monoclinic C6H4Cl3CsN2O3(010) surface (P2_1/m), O termination above H, from the bulk band edges by HSE06 → electron affinity 1.88 eV
tetragonal MgZn2BeO4(110) surface (I-42m), O termination above 2 Zn, from the bulk band edges by r2SCAN → electron affinity 3.59 eV
rhombohedral ordered Mg0.5Cd0.5Te0.5Se0.5(10-14) surface (R3m), Cd termination above Te, from the bulk band edges by r²SCAN+rVV10 → electron affinity 3.57 eV
rhombohedral Sb2Se3(01-12) surface (R-3c), Se termination above Sb, from the bulk band edges by HSE06 → electron affinity 4.25 eV [observed: Sb2Se3 (Pnma): electron affinity = 4.15 eV]
YCuS2 (P212121), (011) surface, ending in Cu over S, from the bulk band edges by HSE06 → electron affinity 3.94 eV
rhombohedral NaTmS2(0001) surface (R-3m), a half-occupied layer of Na termination above S, from the bulk band edges by HSE06 (remark: 4f levels left out) → electron affinity 0.36 eV
monoclinic C10H8Cl2N2OPb(101) surface (C2), H termination above H and HCl, from the bulk band edges by HSE06 → electron affinity 3.09 eV
monoclinic Pb2Ti4O9F2(010) surface (C2/m), Pb2Ti4O9F2 termination above Pb2Ti4O9F2, from the bulk band edges by HSE06 → electron affinity 3.04 eV